First-principles data

PBE+D3(BJ) run on 3R-MoS₂ (R3m, #160), 2D form, 2L (remark: doubtful) finished: electron effective mass = 0.49 electron masses
r²SCAN run on TiHf₂S₆ (C2/m, #12), 2D form, 2L finished: electron effective mass = 0.58 electron masses